First-principles data

1. AuCuHf6 [Pm-3]: DFT (r2SCAN) formation energy -0.10 eV per atom
2. δ-V2LiO5 [Cmcm]: DFT (r2SCAN) formation energy -2.56 eV per atom
3. GeH3AsO6 [Pc]: r2SCAN+rVV10 formation energy -1.30 eV per atom
4. strontium selenogallate [I-4]: rev-vdW-DF2 formation energy -1.01 eV per atom
5. I-copper tungsten sulfide: DFT (r2SCAN) formation energy -0.55 eV per atom
6. UTa2C3 [P-3m1]: DFT (r2SCAN) formation energy -0.63 eV per atom
7. GaPO4 [I-4]: DFT (r2SCAN) formation energy -2.31 eV per atom; vs lab value: GaPO4 (trigonal, P3121): formation enthalpy -1413 kJ/mol
8. Ac3SbS3 [R3c]: r2SCAN+rVV10 formation energy -2.21 eV per atom
9. Zn2Au4Gd [I4/mmm]: DFT (r2SCAN) formation energy -0.54 eV per atom
10. TiCo3La4O12 [P-1]: r2SCAN+U formation energy -2.90 eV per atom
11. MnI2 [P-3m1]: hybrid DFT (HSE06) formation energy -0.95 eV per atom; vs lab value: formation enthalpy -59.3 kcal/mol (298 K)
12. Zr4EuS5 [P-6m2]: DFT (r2SCAN) formation energy -1.89 eV per atom
13. SnZn3Ir2 [Cmcm]: DFT (r2SCAN) formation energy -0.19 eV per atom
14. copper(I) sulfide [Cmcm]: DFT (r2SCAN) formation energy -0.20 eV per atom; vs lab value: Cu2S (phase not stated): formation enthalpy -79.5 kJ/mol, or -0.275 eV/atom
15. tungsten carbide [P63/mmc], spin-paired calculation: DFT (r2SCAN) formation energy -0.12 eV per atom; vs lab value: WC (simple hexagonal metal sublattice, P-6m2): formation enthalpy -41 kJ/mol, or -0.21 eV/atom (298 K)
16. strontium sulfate [P21/c]: DFT (r2SCAN) formation energy -2.42 eV per atom; vs lab value: SrSO4 (Pnma): formation enthalpy -346.5 kcal/mol (298 K, precipitate)
17. zinc thioaluminate [I-4]: DFT (r2SCAN) formation energy -1.20 eV per atom
18. GaMo5Li2 [P4/mmm]: DFT-PBE formation energy 0.13 eV per atom
19. ReSrBaCsO6 [Pc]: DFT (r2SCAN) formation energy -2.46 eV per atom
20. RuFeLiO4 [Imma]: DFT (r2SCAN) formation energy -1.58 eV per atom
21. Sn2CsCl5 [I4/mcm]: DFT-PBE formation energy -1.34 eV per atom
22. HgCs3Br5 [I4/mcm]: r2SCAN+rVV10 formation energy -1.58 eV per atom
23. PdNi4LaSb3 [Cmcm], spin-paired calculation: DFT (r2SCAN) formation energy -0.47 eV per atom
24. RuVAs [Pnma]: DFT (r2SCAN) formation energy -0.45 eV per atom